First-principles data

At the HSE06 level, AlGaSb2O8 (Cm, monoclinic) shows a mixing enthalpy with respect to C2/m GaSbO4 and C2/m AlSbO4 of 4.503 meV per atom.